First-principles data

r2SCAN+rVV10 run on amorphous HfO2 surface at a coverage of 6.7 OH per nm², Hf atom (in C7H12HfNO; bonded to N, O and 5 C, and to 2 O of the surface) of the adsorbed product of the step O-Hf(C5H5)(NMe2)2* + H2O → O-Hf(C5H5)(NMe2)(OH)* + HNMe2 (earlier: HfCp(NMe2)3 binds at O-H and loses NMe2 as HNMe2), coverage 0.84 per nm² (remark: one small patch, and a learned potential made the glass; the product may have lower forms) finished: vertical distance above the highest heavy atom of the adsorbate-free surface = 0.4 angstrom
r2SCAN+rVV10 run on a-Si3N4 surface at coverages of 4.3 nm⁻² for NH2 and 4.3 nm⁻² for NH, C atom (in C11H20O2; bonded to 4 C; C-C 1.53 to 1.57 Å) of reacted 2,2,6,6-tetramethyl-3,5-heptanedione (enol) (inserted into a surface Si-N bond), coverage 0.43 per nm² (remark: one small patch, and a learned potential made the glass; the surface is metastable, as it has a lower form; other products may be lower) finished: vertical distance above the highest heavy atom of the adsorbate-free surface = 1.4 angstrom
r2SCAN+rVV10 run on hydroxylated anatase TiO2(001), with 4.7 terminal OH per nm², F atom (bonded to Mo; F-Mo 1.83 Å; one of 2 alike) of intact adsorbed MoF6, coverage 0.78 per nm² (remark: the real surface's full reconstruction is left out; at best metastable, as a reacted form is lower) finished: vertical distance above the highest heavy atom of the adsorbate-free surface = 2.1 angstrom
r2SCAN+rVV10 run on Si-terminated bare CoSi2(111) surface (outermost trilayer Si-Co-Si), Nb atom (in Cl3Nb; bonded to 3 Cl, and to 4 Si and 3 Co of the surface) of reacted NbCl5 (split into Cl3Nb (on Co and Si) and 2 × Cl (on Si)), coverage 0.91 per nm² (remark: other products may be lower) finished: vertical distance above the highest heavy atom of the adsorbate-free surface = 1.2 angstrom
r2SCAN+rVV10 run on hydroxyl-terminated hexagonal La2O3(0001) with a surface OH density of 10.0 nm⁻², N atom (in C6H18N3Ta; bonded to 2 C and Ta; N-C 1.44 Å, N-Ta 2.08 Å; one of 2 alike) of the adsorbed product of the step O-H* + O-Ta(NMe2)4* → (O)2Ta(NMe2)3* + HNMe2 (earlier: Ta(NMe2)5 binds at O-H and loses NMe2 as HNMe2), coverage 0.83 per nm² (remark: one of several forms of this termination; the surface is metastable, as it has a lower form; the product may have lower forms) finished: vertical distance above the highest heavy atom of the adsorbate-free surface = 2.6 angstrom